Computed values

With r2SCAN+rVV10, we obtain for a surface Zn atom (bonded to 4 O; 1.7 Å below the adsorbate-free surface's top heavy atom) beside intact adsorbed SiH3(NiPr2) on bare amorphous InGaZnO4 (coverage 0.86 per nm²) (remark: one small patch, and a learned potential made the glass; partly dissociated, with a bond stretched by over 18%; at best metastable, as a reacted form is lower; a bond of the surface opens) a shortest bond length Zn-O of 1.92 Å and a longest bond length Zn-O of 2.10 Å.

With rev-vdW-DF2, we obtain for the O$_{3}$ adsorption complex on clean Co(0001) (coverage 1.19 per nm², intact) (remark: the same calculation in r2SCAN+rVV10 missed its lab check; at best metastable, as a reacted form is lower in r2SCAN+rVV10) an adsorption energy (negative if bound) of -2.76 eV.

Calculations on a Si atom (bonded to 1 H at 1.46 Å and 3 N at 1.67 to 1.82 Å; 3.6 Å into the amorphous Si3N4 from the interface) in a stack of Si$_{3}$N$_{4}$/Si(111) interface with r2SCAN ΔSCF on HSE06 geometries (remark: atoms' shifts narrowly missed their lab check; one small model of the interface; the frozen core made Si's shifts 12% too large in test molecules; includes this model's interface dipole) yield a core-level Si 2p binding-energy shift (relative to the mean line inside the Si) of 2.58 eV.

Calculations on the reaction C5H7O2* + H2O → Hacac + OH* at a full inhibitor layer of acetylacetone (enol) (bound by Hacac → C5H7O2* + ½ H2; 2.7 per nm²) on bare W(110) surface (1.48 nm² cell) with RPBE//r2SCAN+rVV10 (remark: r2SCAN+rVV10 missed its lab check on layers' densities and losses) yield an activation barrier (from the adsorbed state) of 0.58 eV, a transition-state energy (relative to the separated reactants) of 0.93 eV, a reaction energy (from the separated reactants to the adsorbed products) of 0.87 eV, a reaction energy (from the separated reactants to the separated products) of 0.26 eV, a reaction energy (from the separated reactants to the separated products, with the surface annealed) of -0.20 eV and a desorption energy of the gaseous product of -0.61 eV.

Calculations on the reaction Ir(CH$_{2}$CCH$_{2}$)(CO)$_{3}$* → Ir(CO)$_{3}$* + CH$_{2}$CCH$_{2}$* on Si-terminated IrSi(011) (axes b < a < c) with rev-vdW-DF2 (remark: this method missed its lab check) yield an activation barrier from the adsorbed reactant of 0.67 eV.

Calculations on the La(OH) + O channel of gas-phase LaO(OH) dissociation with CCSD(T)//ωB97X-D3(BJ) (remark: not checked against measurements) yield a bond dissociation energy at 0 K of 7.13 eV.

Calculations on Bi on Ge's site next to a vacancy of Ge in diamond-cubic Ge (Fd-3m) (net spin 1 μB at charge -2 and 0 μB at charge -3) with HSE06 (remark: depends on the cell's size; such values missed their lab check) yield a relaxation energy (charge -2, from the geometry of charge -3) of 0.04 eV, a Huang Rhys factor (charge -2, from the geometry of charge -3) of 3.3, an effective phonon energy (charge -2, along the -2/-3 configuration coordinate) of 11 meV, a relaxation energy (charge -3, from the geometry of charge -2) of 0.05 eV, a Huang Rhys factor (charge -3, from the geometry of charge -2) of 3.8 and an effective phonon energy (charge -3, along the -2/-3 configuration coordinate) of 13 meV.

Calculations on Lu$_{3}$Ni$_{6}$Si$_{2}$ (lutetium nickel silicide) (#229) (r2SCAN structure) with r2SCAN + Boltzmann transport with a constant mean free path (remark: this method missed its lab check; the bands' parts of the mean Hall coefficient nearly cancel, so unequal scattering could change even its sign) yield an ordinary weak-field Hall coefficient at 295 K (negative if electron-like) of -13.3 ×10⁻¹⁰ m³/C.

With r2SCAN+rVV10, we obtain for the etch step HCl(g) → Cl (on 1 Al) + H (on 1 O) (HCl splitting its H-Cl bond, starting over Al and O) on bare alpha-Al$_{2}$O$_{3}$(0001) (1.37 nm² cell) (remark: not checked against measurements; no saddle was found) an activation barrier (from the start of the path) of 0.00 eV.

With r2SCAN+rVV10, we obtain for atomic N adsorbed on α-cristobalite SiO2(101) with 4.9 F per nm² (coverage 0.61 per nm²) (remark: at best metastable, as a reacted form is lower in r2SCAN+rVV10; a bond of the surface opens) a net Bader charge on the adsorbate of -0.69 e, a vacuum level shift on adsorption of 0.01 eV and a magnitude of the adsorbate's Hirshfeld spin moment of 0.67 μB.

Calculations on EtSH adsorbed on β-Si3N4(0001) with 6.0 F and 6.0 NH per nm² (coverage 0.67 per nm², intact) with rev-vdW-DF2//r2SCAN+rVV10 (remark: not checked against measurements) yield an adsorption energy (negative if bound) of -0.40 eV.

Calculations on the model's 5 C atoms bonded to three Si and one O in the 4H-SiC in a stack of SiO2 on 4H-SiC(1-100) with PBEsol on HSE06 geometries (remark: atoms' shifts narrowly missed their lab check; one small model of the interface) yield a mean initial-state C 1s binding-energy shift (relative to the mean line inside the 4H-SiC) of 1.21 eV, a lowest initial-state C 1s binding-energy shift (relative to the mean line inside the 4H-SiC) of 1.04 eV and a highest initial-state C 1s binding-energy shift (relative to the mean line inside the 4H-SiC) of 1.49 eV.

Calculations on an O atom (neighbours Zn at 1.94 Å (which has 4 O), Zn at 1.94 Å (4 O), Zn at 1.94 Å (4 O), Zn at 2.27 Å (5 O)) in amorphous In-Ga-Zn oxide (In:Ga:Zn = 1:1:4) (defect-free, quenched sample 3, 1 eV broadening, energy scale calibrated to ZnO's measured peak) with r2SCAN with a full core hole (remark: such values missed their lab check; a learned potential made the glass) yield an onset of the O K-edge absorption (where the cross-section reaches 0.25 Mb) of 531.62 eV, a centroid of the O K-edge absorption (over 528 to 548 eV) of 538.56 eV, a peak energy of the O K-edge absorption (1st of 2 peaks) of 533.4 eV and a peak energy of the O K-edge absorption (2nd of 2 peaks) of 537.2 eV.

With ωB97M-V/C-PCM//B3LYP-D4, we obtain for the scission of the Si-N bond of SiF$_{3}$-N(SiH$_{3}$)$_{2}$ (a Si3N4 model cluster) by HF$_{2}$⁻ in aqueous solution (3 further explicit waters, etchant at 1 mol/L, associative path) (remark: this method missed its lab check; the change with temperature is unreliable; ωB97M-V's Si-N barriers are far below those from measured etch rates) a log10 of the Eyring rate per bond in s⁻¹ (80 °C, 1 mol/L of etchant) of 6.7.

With r2SCAN, we obtain for an ordered alloy with C on 1 of 16 Si sites in Si (Fd-3m) (neutral Si15C cell of symmetry F-43m, in tension along [111], other stresses relaxed) (remark: the structure may change to another form before the highest stress) a transverse strain (along [1-10], at 10.6% tensile strain) of -1.4 %, a transverse strain (along [1-10], at 11.2% tensile strain) of -1.4 %, a transverse strain (along [1-10], at 12.5% tensile strain) of -1.6 %, a transverse strain (along [1-10], at 15% tensile strain) of -1.6 %, a transverse strain (along [1-10], at 17.5% tensile strain) of -1.7 % and a transverse strain (along [1-10], at 18.8% tensile strain) of -1.7 %.

With r2SCAN molecular dynamics, we obtain for one impact of a neutral 25 eV Ar atom on adsorbate-free monoclinic HfO$_{2}$($\bar{1}$11) (incident along the normal, on a line that passes 0.80 Å from O 1.2 Å below the top and 1.59 Å from Hf 1.2 Å below the top, slab at 0 K, depths below the host's highest atom, negative above it) (remark: one trajectory, not a mean) a depth of the projectile (at 36.4 fs) of 0.35 Å, a depth of the projectile (at 52.4 fs) of 0.56 Å, a depth of the projectile (at 101 fs) of -0.40 Å, a depth of the projectile (at 131 fs) of -1.52 Å, a depth of the projectile (at 146 fs) of -2.09 Å and a depth of the projectile (at 176 fs) of -3.22 Å.